{"compound": "KLaS2", "space_group": "R-3m", "system": "-3% uniaxial strain along [1-100]", "method": "PBEsol+D3", "strain-induced change in total energy [meV per atom]": 5.233, "uniaxial stress (tension positive) [GPa]": -1.959}
{"compound": "B5N2P2As", "space_group": "I-4m2, #119", "system": "-3% [001] uniaxial strain", "method": "DFT (PBEsol)", "strain-induced change in total energy [meV per atom]": 10.44, "uniaxial stress (tension positive) [GPa]": -11.37}
{"compound": "Ga2Al2BP5", "space_group": "R3m", "system": "+1.5% biaxial strain in the (10-10) plane", "method": "GFN1-xTB (tight binding)", "strain-induced change in total energy [meV per atom]": 4.068, "half-trace of the in-plane stress tensor (compression negative) [GPa]": 2.161}
{"compound": "Ga2Al2BAs5", "space_group": "R3m", "system": "+1% biaxial strain in the (10-10) plane", "method": "PET-OMat-S+D3(BJ) (machine-learned potential)", "strain-induced change in total energy [meV per atom]": 2.030, "half-trace of the in-plane stress tensor (compression negative) [GPa]": 1.542}
{"compound": "cesium magnesium hydride (Cs2MgH4)", "space_group": "I4/mmm, #139", "system": "(100) biaxial strain, ε = -2.4%", "method": "MACE-MPA-0 (machine-learned potential)", "strain-induced change in total energy [meV per atom]": 3.341, "half-trace of the in-plane stress tensor (compression negative) [GPa]": -1.199}
{"compound": "Tl2ZrF6", "space_group": "P-3m1", "system": "+2% biaxial strain in the (0001) plane", "method": "DFT (r2SCAN)", "strain-induced change in total energy [meV per atom]": 2.097, "half-trace of the in-plane stress tensor (compression negative) [GPa]": 0.953}
{"compound": "magnesium silicide (Mg2Si)", "space_group": "Fm-3m, #225", "system": "(110) biaxial strain, ε = +1.5%", "method": "rSCAN", "strain-induced change in total energy [meV per atom]": 4.041, "half-trace of the in-plane stress tensor (compression negative) [GPa]": 1.997}
{"compound": "B3P2Sb", "space_group": "P3m1, #156", "system": "(0001) biaxial strain, ε = -1.5%", "method": "AM05", "strain-induced change in total energy [meV per atom]": 7.155, "half-trace of the in-plane stress tensor (compression negative) [GPa]": -5.698}
{"compound": "alpha-Ga2O3", "system": "+4.5% [1-100] uniaxial strain", "method": "DFT (r2SCAN)", "strain-induced change in total energy [meV per atom]": 16.34, "uniaxial stress (tension positive) [GPa]": 11.55}
{"compound": "Sn3GeO8", "space_group": "P-4m2", "system": "+2% biaxial strain in the (110) plane, other dimensions held", "method": "PET-OMat-S+D3(BJ) (machine-learned potential)", "strain-induced change in total energy [meV per atom]": 10.12, "half-trace of the in-plane stress tensor (compression negative) [GPa]": 5.884}
{"compound": "Cu2InGaS4", "space_group": "I-4", "system": "+1.5% uniaxial strain along [110]", "method": "DFT (PBEsol)", "strain-induced change in total energy [meV per atom]": 1.170, "uniaxial stress (tension positive) [GPa]": 1.286}
{"compound": "GaBP2", "space_group": "P3m1, #156", "system": "+2% [1-100] uniaxial strain", "method": "DFT (PBEsol)", "strain-induced change in total energy [meV per atom]": 3.760, "uniaxial stress (tension positive) [GPa]": 3.864}